Calculated properties

HSE predicts that Sn3PbS8 (R-3, #148) has a formation energy from the elements of -0.19 eV/atom.
GGA-PBEsol gives Hf2N2Se (P63/mmc) a formation energy from the elements of -1.82 eV/atom.
r²SCAN predicts that ordered AgW1.5Mo1.5O8 (C2, #5) has a mean radius of the first coordination shell around the tungsten site of 1.859 Å.
r²SCAN+D3(BJ) gives ordered Mg0.5Hg0.5GeAs2 (I-4, #82) a formation energy from the elements of -0.17 eV/atom.
DFT-LDA gives chalcopyrite-type ZnSnP2 (under uniaxial strain of +0.8% in the [001] direction) (remark: without LO-TO splitting) a highest Γ-point phonon frequency of 359 cm^-1.
r²SCAN gives Li2AgAsS4 (I-42m, #121) a V/N of 20.8 Å^3/atom.
r²SCAN predicts that HfCoZn (Cmcm, #63) has a V/N of 14.8 Å^3/atom.
HLE17 predicts that La2FeAlO6 (I4/m) (remark: not the ground state) has a max. atomic spin moment ms of 0.983 Bohr magnetons.
GGA-PBEsol predicts that CaZnAl (F-43m, #216) has an incompressibility of 46 GPa.
r²SCAN gives Sr2PbO4-type Cd2SnO4 (strained +1.2% in shear between [001] and [010]) an E(ε) − E(0) of 0.338 meV/atom and a shear stress of 0.711 GPa.
GGA-PBEsol predicts that NaBrF2 (P6_3/mmc, #194) has a me* of 0.81 m₀.
r²SCAN+rVV10 gives Sb2Se2Te (R-3m, #166) (strained +1.5% in shear between [11-20] and [0001]) an E(ε) − E(0) of 0.450 meV/atom and a shear stress of 0.332 GPa.
MACE-MPA-0 (machine-learned potential) gives MgZrGa6 (P4/mmm, #123) a V/N of 17.8 Å^3/atom.
GGA-PBEsol gives TaVAl2 (P4/mmm, #123) a wavenumber of the lowest-lying optical phonon at the Brillouin zone centre (negative if imaginary) of 123.4 cm^-1.
GGA-PBEsol gives Ba2SrSnSe3S (Pm, #6) a ⟨dNN⟩ (Sr site, 6-fold coordination) of 3.082 Å.
HISS predicts that PbHgSeTe (Cm) has a V/N of 32.7 Å^3/atom.
As measured, Sb2Te3 (rhombohedral, R-3m) has a band gap of 0.3 eV. HISS gives Sb2Te3 (P2_1/m, #11) a calculated electronic band gap of 0.45 eV.
PBEsol+DMFT gives Sc2TiRh3 (Cmmm) a max. long-lived d moment (PM state) of 0.130 Bohr magnetons, a max. d-shell μ_inst of 1.562 Bohr magnetons and a mass enhancement factor of 1.126.
GGA-PBEsol gives Zn6Se2Te3S (C2, #5) a wavenumber of the lowest-lying optical phonon at the Brillouin zone centre (negative if imaginary) of -65.67 cm^-1.
DFT-LDA predicts that TaNi (P4/nmm, #129) ((001) in-plane biaxial strain of +0.75%) has a V/N of 13.9 Å^3/atom.
r²SCAN gives C54 RuAl2 an incompressibility of 186 GPa.
HSE gives tetragonal TaNi3 ((001) in-plane biaxial strain of -2.4%) (remark: without LO-TO splitting) a highest Γ-point phonon frequency of 284 cm^-1.
PET-OMAD-S+D3(BJ) (machine-learned potential) gives CuC4N3 (Ima2, #46) (remark: doubtful: it relaxed to a cell whose proportions differ from the given one's by over 8%) a V/N of 13.4 Å^3/atom.
GGA-PBEsol predicts that Mg2Sc2MoWO8 (C2/m) (remark: not the ground state; doubtful: the cells may be in different spin or electronic states, so their differences needn't come from the stated change) has a highest zone-center phonon frequency of the computed cell of 662.4 cm^-1.
HSE gives ZrRuFePb (F-43m, #216) a longitudinal acoustic velocity (polycrystalline average) of 5.317 km/s, a shear sound speed (polycrystalline) of 3.032 km/s and a θD from the mean sound velocity of 395.2 K.
r²SCAN gives ordered Mg0.2Zn0.8Te0.8Se0.2 (I-4, #82) a V/N of 28.3 Å^3/atom.
SOGGA gives Pd2Ag3 (C2/m, #12) a formation energy from the elements of -0.05 eV/atom.
r²SCAN gives Zr2AlN (R3m, #160) a ρ_calc of 5.646 g/cm^3, an average nearest-neighbour interatomic distance of 2.443 Å, a unit-cell parameter a of 3.231 Å, a length of lattice vector c of 21.80 Å and a ⟨dNN⟩ (Al site, 13-fold coordination) of 3.158 Å.
HSE gives Ruddlesden-Popper Ba2SnO4 (I4/mmm, #139) (under uniaxial strain of -1% in the [001] direction) a calculated electronic band gap of 4.47 eV.
r²SCAN gives CaSn2 (P-3m1) (+1.5% uniaxial strain along [11-20]) a wavenumber of the lowest-lying optical phonon at the Brillouin zone centre (negative if imaginary) of 128.8 cm^-1.
HISS gives BaGe2 (P-3m1) (on the lattice of BaSi2) a mean density of states in a window of roughly ±0.2 eV centred on EF of 0.082 states/eV per atom.
r²SCAN gives Na3CdF6 (R3, #146) (remark: doubtful: the average over energy may be far from the value at the Fermi level itself, and can even change the other way) a mean density of states in a window of roughly ±0.2 eV centred on EF of 1.032 states/eV per atom.